{"formula": "monoclinic ZrO2", "case": "Zn_Zr, charge -1, spin 1/2, about C1 symmetry, nucleus: Zr with 7 O at 2.08 to 2.20 Å, 2.08 Å from the atom with the most spin", "xc": "PBEsol on HSE06 geometries", "remark": "this charge is never the stable one; the isotropic part lacks core polarization", "b(⁹¹Zr) (axial hf coupling, A∥ = a + 2b) [MHz]": -0.32}